Calculated properties

MS1 predicts that diplatinum silicide [I4/mmm, tetragonal] ((100) plane strained biaxially by +2.4%) has a N(E) within ~0.2 eV of EF of 0.249 states/eV per atom, a mean Fermi velocity ⟨vF⟩ of 10.84 10⁵ m/s, an E_strain of 13.41 meV atom⁻¹ and an average in-plane stress (tensile positive) of 5.254 GPa.
WC gives Nb2V3Al [R-3m, rhombohedral] a N(E) within ~0.2 eV of EF of 1.060 states/eV per atom.
SCAN+rVV10 gives Hf3Bi [Pm-3n, cubic] (in the unit cell of Nb3Bi) a N(E) within ~0.2 eV of EF of 1.010 states/eV per atom.
DFT (LDA) gives Sr2ZrNbO6 [Pm, monoclinic] (in the unit cell of Sr2ZrTiO6) a N(E) within ~0.2 eV of EF of 0.359 states/eV per atom.
hybrid DFT (HSE06) predicts that TaMo2N [C2/m, monoclinic] has a N(E) within ~0.2 eV of EF of 0.384 states/eV per atom, a mean Fermi velocity ⟨vF⟩ of 6.392 10⁵ m/s, a Voigt–Reuss–Hill shear modulus of 135.9 GPa, a Young's modulus E in the Hill approximation of 355.3 GPa, a ν (Hill average) of 0.307 and an aggregate compressional wave velocity VP of 6.364 km s⁻¹.
mBEEF gives LaYAuGe [Amm2] a N(E) within ~0.2 eV of EF of 0.597 states/eV per atom and a mean Fermi velocity ⟨vF⟩ of 2.978 10⁵ m/s.
r2SCAN+rVV10+SOC gives Ta3Tl [P4/mmm] (at 3 GPa) a N(E) within ~0.2 eV of EF of 0.493 states/eV per atom and a mean Fermi velocity ⟨vF⟩ of 3.767 10⁵ m/s.
DFT (r2SCAN) predicts that Re2CoAl3 [P4/mmm] has a N(E) within ~0.2 eV of EF of 0.743 states/eV per atom.
vdW-DF2 predicts that MoTiSiC3 [P3m1, trigonal] has a N(E) within ~0.2 eV of EF of 0.524 states/eV per atom.
vdW-DF-C09 gives TiCu5 [Cmmm] a N(E) within ~0.2 eV of EF of 0.768 states/eV per atom.
hybrid DFT (HSE06) predicts that W2MnRu [Fm-3m, cubic] has a N(E) within ~0.2 eV of EF of 0.707 states/eV per atom, a spin polarisation of the electronic states near the Fermi level of 14.60 % and a maximum atom-resolved spin moment of 3.454 μB.
N12 predicts that CaAuB [P-6m2, hexagonal] (in the unit cell of CaIrB) has a N(E) within ~0.2 eV of EF of 0.581 states/eV per atom, a Drude ħω_p (rms average over x, y and z) of 6.899 eV, a free-carrier plasma energy in the ab plane of 8.242 eV, a c-axis Drude plasma frequency of 2.639 eV, a ⟨ρλ⟩ (orientational average) of 8.585 10⁻¹⁶ Ω m² and a basal-plane resistivity scaling figure of merit (ρ0λ) of 6.339 10⁻¹⁶ Ω m².